yttrium aluminum germanide YAl2Ge2 [P-3m1]
functional: DFT (PBE)
density of states within about 0.2 eV of the Fermi level: 0.307 states/eV per atom

W-Mo compound WMo [Ama2], +2.4% [010] uniaxial strain
functional: DFT (PBE)
density of states within about 0.2 eV of the Fermi level: 0.442 states/eV per atom
energy relative to the unstrained cell: 7.100 meV/atom
uniaxial stress, positive in tension: 5.963 GPa

Ag [Fm-3m], +1% uniaxial strain along [001]
functional: revPBE+D3(BJ)
density of states within about 0.2 eV of the Fermi level: 0.257 states/eV per atom
mean Fermi velocity: 14.48 10⁵ m/s
energy relative to the unstrained cell: 0.051 meV/atom
uniaxial stress, positive in tension: 0.409 GPa

Pt6InSb [P4/mmm]
functional: vdW-DF-cx
density of states within about 0.2 eV of the Fermi level: 0.372 states/eV per atom

tungsten molybdenum oxide WMoO5 [I4mm]
functional: revTPSS
density of states within about 0.2 eV of the Fermi level: 0.383 states/eV per atom

CaF2-type NiSi2
functional: DFT (PBE)
density of states within about 0.2 eV of the Fermi level: 0.304 states/eV per atom
mean Fermi velocity: 6.867 10⁵ m/s

Ni2SO [P4/mmm]
functional: PW91
remark: doubtful
density of states within about 0.2 eV of the Fermi level: 0.874 states/eV per atom
mean Fermi velocity: 4.538 10⁵ m/s

CeRu2Si2 [I4/mmm], -0.5% biaxial strain in the (001) plane
functional: DFT (PBEsol)
remark: doubtful
density of states within about 0.2 eV of the Fermi level: 1.131 states/eV per atom

Y2Fe2O3S3 [P-4m2]
functional: DFT (PBE)
density of states within about 0.2 eV of the Fermi level: 0.650 states/eV per atom
spin polarisation near the Fermi level: -60.79 %
largest spin moment on one atom: 1.722 μB

SnSTe [P63mc]
functional: r2SCAN meta-GGA
density of states within about 0.2 eV of the Fermi level: 0.507 states/eV per atom

CrVO4 [Cmmm]
functional: r2SCAN meta-GGA
density of states within about 0.2 eV of the Fermi level: 0.333 states/eV per atom
spin polarisation near the Fermi level: 100 %
largest spin moment on one atom: 2.500 μB
expt.: CrVO4 (Cmcm): ordered moment 2.1 μB (for Cr, 4.2 K)

Ag-Cu-Au-Sn compound AgCu2AuSn2 [I4mm]
functional: DFT-LDA
density of states within about 0.2 eV of the Fermi level: 0.303 states/eV per atom